{"formula": "amorphous SiBCN with 8 at.% H (Si28B24N54C8H10 model)", "case": "one NO molecule", "xc": "r2SCAN+rVV10", "remark": "not checked against measurements; the glass is a bond-switching model; the search can miss sites where the gas takes an electron or reacts; for the intact gas, which may also react with the glass; may be too low, as a cell with no path isn't counted; in some cells what the saddle joins is unconfirmed, or the barrier is only a lower bound for its path, or the top is approximate, as no saddle converged", "barrier to permeation (highest point of the easiest path through the glass, relative to the free gas, median over 4 cells) [eV]": 0.70, "barrier to permeation with zero-point energy (highest point of the easiest path through the glass, relative to the free gas, median over 4 cells) [eV]": 0.75}